Simulation summary

When ZrVAs (Fmmm) is calculated with DFT-HSE06, the theoretical band gap E$_g$ is 0.00 eV.

When V$_2$Mn (I4/mmm) is calculated with DFT-HSE06, the lowest optical phonon frequency at Γ (imaginary shown as negative) is 252.4 1/cm.

When phosphorus trichloride (PCl$_3$) (P6$_3$) is calculated with PBEsol+D3(BJ), the bulk elastic modulus is 9 GPa.

We ran GFN1-xTB (tight binding) on In$_2$Ga$_4$PAs$_5$ (Pmm2) (-3.6% uniaxial strain along [001]) and found that its E$_{strain}$ is 4.673 meV atom⁻¹ and its longitudinal stress in uniaxial tension (+) or compression (−) is -1.656 GPa.

We ran PET-MAD-S 1.6 (machine-learned potential) on LaCuSb (P$\bar{6}$m2) (on the lattice of LaPtSb) (remark: without LO-TO splitting) and found that its top zone-centre optical mode is 167 1/cm.

When C40 TaSi2 (P6422) is calculated with optB88-vdW, the formation energy per atom is -0.32 eV atom⁻¹. Measurements on it find a formation enthalpy of -119.2 kJ/mol (298 K).

We ran PBEsol+DMFT on Sr$_2$PdO$_4$ (Cmmm) and found that its maximum long-time d-shell magnetic moment in the paramagnetic phase is 0.000 μB and its maximum equal-time d-shell moment is 1.113 μB.

When TiAgB (Cmcm) is calculated with DFT-HSE06, the theoretical band gap E$_g$ is 0.00 eV.

When Zn$_2$Cd$_2$SeS$_3$ (P1) is calculated with OFR2, the formation energy per atom is -0.70 eV atom⁻¹.

When VSn$_3$ (I4/mmm) is calculated with AM05 (remark: doubtful: differences from other cells or methods may come from unequal k-meshes, smearings or other settings), the maximum site-projected spin moment is 2.481 μB.

When LiYS2 (P-3m1) is calculated with PET-OMAD-S (machine-learned potential), the mean atomic volume is 20.0 A^3/atom.

We ran DFT-HSE06 on K$_2$CuIrH$_6$ (P$\bar{3}$m1) (-0.5% biaxial strain in the (0001) plane) and found that its perpendicular strain ε$_⊥$ along the (0001) normal is -0.006 %.

We ran DFT-PBEsol on BaSrCa$_2$Cu (P4/mmm) and found that its electronic density of states near the Fermi level (within about 0.2 eV) is 1.013 states/eV per atom, its polycrystalline shear modulus in the Voigt-Reuss-Hill approximation is 10.68 GPa, its isotropic Young's modulus in the Voigt–Reuss–Hill (VRH) scheme is 27.12 GPa, its c$_{11}$ is 34.62 GPa, its c$_{12}$ is 13.76 GPa and its c$_{13}$ is 10.50 GPa.

We ran vdW-DF3-opt1 on Cu$_2$AlBSe$_4$ (I$\bar{4}$) (-3% uniaxial strain along [001]) and found that its theoretical band gap E$_g$ is 1.34 eV.

When Hf$_2$ZrCN$_2$ (I4/mmm) is calculated with DFT-PBEsol, the product of resistivity and electron mean free path in the ab plane is 8.591 10⁻¹⁶ Ω m², the c-axis resistivity scaling figure of merit (ρ$_{0λ}$) is 18.92 10⁻¹⁶ Ω m², the isotropic Poisson ratio (VRH) is 0.218, the polycrystalline P-wave velocity is 6.708 km/s, the isotropic aggregate V$_S$ is 4.026 km/s and the Θ$_D$ (elastic) is 581.7 K.

When Y$_6$AlGaN$_2$ (Fm$\bar{3}$m) is calculated with DFT-PBEsol, the theoretical band gap E$_g$ is 0.00 eV.